Compound & Space group & Case & Functional & Cell volume per atom [Å³/atom] \\
\hline
La2PtAl3 & R-3m & at 2 GPa & r²SCAN & 20.7 \\
rhombohedral HfZrWC$_{2}$ & R3m, #160 & - & N12 & 13.2 \\
BaSiClF5 & I4mm & - & AM05 & 21.5 \\
tetragonal Y$_{2}$CuLiC & P4/mmm, #123 & - & BEEF-vdW & 19.3 \\